{"compound": "Y2Mo2Ge2C", "space_group": "C2/m", "system": "(100) surface, 9.2 Å film", "method": "DFT-PBEsol", "work function Φ [eV]": 3.58}
{"compound": "(110) cubic ScIrBi surface", "space_group": "F-43m", "system": "11.3 Å thick", "method": "DFT-PBEsol", "work function Φ [eV]": 4.01}
{"compound": "IrCo2", "space_group": "P-6m2", "system": "(11-20) surface, 5.2 Å film", "method": "DFT-PBEsol", "remark": "not the ground state", "work function Φ [eV]": 4.91}
{"compound": "Ti4C2GeSn", "space_group": "P-6m2", "system": "(11-20) surface, 4.7 Å film", "method": "vdW-DF", "work function Φ [eV]": 3.17}
{"compound": "VPd11", "space_group": "Cmmm", "system": "(010) surface, 5.8 Å film", "method": "r2SCAN+SOC", "work function Φ [eV]": 4.90}
{"compound": "AgSn", "space_group": "I4/m", "system": "(110) surface, 7.5 Å film", "method": "mTASK", "work function Φ [eV]": 3.88}
{"compound": "(010) monoclinic TiMo3 surface", "space_group": "P2_1/m", "system": "6.6 Å thick", "method": "DFT-r2SCAN", "work function Φ [eV]": 4.64}
{"compound": "(10-10) hexagonal Zr2VFe3 surface", "space_group": "P6_3/mmc", "system": "8.7 Å thick", "method": "DFT-PBEsol", "remark": "doubtful", "work function Φ [eV]": 3.65}
{"compound": "(010) orthorhombic MnFe3Co surface", "space_group": "Imm2", "system": "3.5 Å thick", "method": "DFT-r2SCAN", "work function Φ [eV]": 4.71}
{"compound": "(110) tetragonal HfTiMoNi surface", "space_group": "P4mm", "system": "11.2 Å thick", "method": "DFT-r2SCAN", "work function Φ [eV]": 4.20}
{"compound": "(100) orthorhombic ScAgTe2O8 surface", "space_group": "Cmmm", "system": "10.1 Å thick", "method": "DFT (LDA)", "work function Φ [eV]": 7.05}
{"compound": "(110) tetragonal AuAg8 surface", "space_group": "I4/mmm", "system": "12.2 Å thick", "method": "v2-sregTM", "work function Φ [eV]": 4.30}
{"compound": "CrRh2", "system": "(010) film, approximately 14 Å in thickness, {10-10}-oriented in the parent hexagonal frame, iridium in place of the outermost rhodium", "method": "vdW-DF3-opt2", "work function Φ [eV]": 5.71}
{"compound": "LaCoNiP2", "system": "(100) film, ca. 8 Å thick", "method": "DFT-PBEsol", "work function Φ [eV]": 3.82}
{"compound": "(10-11) hexagonal TiIr3 surface", "space_group": "P6_3/mmc", "system": "9.6 Å thick", "method": "r2SCAN+SOC", "work function Φ [eV]": 4.74}
{"compound": "(0001) hexagonal Sn surface", "space_group": "P6_3/mmc", "system": "H-terminated 15.1 Å slab", "method": "DFT-PBEsol", "work function Φ [eV]": 4.46}